Calculated properties

Q: What does r²SCAN+rVV10 give for the ligand transfer F* + SiI(CH3)3 → I* + SiF(CH3)3, which hands I to a top Li atom (originally bonded to 5 F) on LiF(100) (1.18 nm² cell) (remark: not checked against measurements)?
A: The ΔE_ads before reaction (negative if bound) is -0.36 eV, the ΔE from separated reactants to adsorbed products, prior to desorption is 0.08 eV and the overall reaction energy for the lowest-energy surface structure found, separated reactants to separated products is -0.05 eV.